HSE06 gives the trigonal Mg1 P2 Zn2 (11-20) surface in P-3m1 (3.9 Å thick film) a surface energy of 0.7 J/m².
MEAM (force field) predicts that the trigonal Co1 Fe1 Ni2 (10-10) surface in P-3m1 (8.5 Å thick film) has a surface energy of 1.8 J/m².
PBEsol+SOC gives the (100) surface of TiAgAl2 in I-4m2 (9.7 Å film) a surface energy of 1.8 J/m².
HSEsol gives the (11-20) surface of K3Na3Bi2 in P3m1 (5.6 Å film) (remark: doubtful: it includes the strain energy of another functional's geometry) a surface energy of 0.2 J/m².